Simulation summary

[WC] ordered Cd0.5Hg0.5S0.5Se0.5 (P3m1): volume = 26.8 Å³ per atom
[r²SCAN] Hf1 Si4 Ta1 Ti2 (Pmmm): volume = 15.6 Å³ per atom